H_i near the interfaces of the HfO₂/SiO₂/Si(001) stack, 2.8 Å into the a-SiO₂ layer from interface 3, its second interface with HfO₂, bonds to 1 O when charged +1, to 1 Si when charged -1 by TASK (remark: one site in one model; includes a wider rearrangement of the stack; its rebonding leaves an atom further out short of a bond; the same calculation in HSE06 missed its lab check) => (+1/-1) charge transition level above the Si VBM 0.29 eV
missing Si atom close to the Si₂N₂O/Si(001) heterointerface, 5.0 Å from interface 2 into the Si, bonded to 4 Si atoms by HISS (remark: one site in one model; one charge is only metastable; a nearby site is lower; a lower state of another sort isn't counted; the carrier is trapped on other atoms nearby; the same calculation in HSE06 missed its lab check) => (-1/-2) charge transition level above the Si VBM 1.73 eV
near-interface O vacancy with incorporated H in the SiO₂/Si(001) stack, at a depth of 1.1 Å in amorphous SiO₂ from interface 1 by HSE06 (remark: one site in one model; one charge is only metastable; this method missed its lab check) => (+1/0) charge transition level above the Si VBM 1.40 eV, (+1/-1) charge transition level above the Si VBM 1.38 eV, (0/-1) charge transition level above the Si VBM 1.36 eV
S-for-N substitution at an N dangling-bond site back-bonded to two Si, near the Si₃N₄/Si(001) interface, at a depth of 0.4 Å in amorphous Si₃N₄ from interface 1 by r²SCAN (remark: one site in one model; one charge is only metastable; the glass itself may hold the carrier; its depth differs with its charge; the same calculation in HSE06 missed its lab check) => (+2/+1) charge transition level above the Si VBM -0.49 eV
Si₄O₅N₂ layer on Si(001), Si dangling bond (backed by three Si, a model of the Pb1 centre) with Sb in place of the Si near the interface, Si side of interface 2, d = 1.1 Å by HSE06 (remark: one site in one model; a metastable level; this method missed its lab check) => (+2/+1) charge transition level above the Si VBM 0.15 eV
an O vacancy near the interface of Al2O3 on Si(001), 1.0 Å into the amorphous Al2O3 from interface 2, the lower (001) face of Si against Al2O3, at a site bonded to 2 Al + 1 Si by HISS (remark: one site in one model; one charge is only metastable; a nearby site is lower; a lower state of another sort isn't counted; the same calculation in HSE06 missed its lab check) => (+1/0) charge transition level above the Si VBM -0.60 eV
O vacancy complexed with NH near the HfO₂-Si(001) interface, depth 0.3 Å into a-HfO₂ above interface 1, the upper Si(001) face by HISS (remark: one site in one model; one charge is only metastable; the passivant doesn't stay bonded at the defect; the same calculation in HSE06 missed its lab check) => (0/-2) charge transition level above the Si VBM 1.79 eV